Calculated properties

We ran PBEsol on CsCu₄Se₃ (cesium copper selenide) in P4/mmm, tetragonal and found that its mean atomic volume is 20.2 Å³ per atom.

We ran r2SCAN on CuMg2AlSe4 in Pmn21 (temperature: 300) and found that its c-axis lattice thermal conductivity at 300 K from the Boltzmann transport equation with r2SCAN is 4.99 W/m·K and its r2SCAN gain in phonon thermal conductivity at 300 K with all elements monoisotopic is 1.37 %.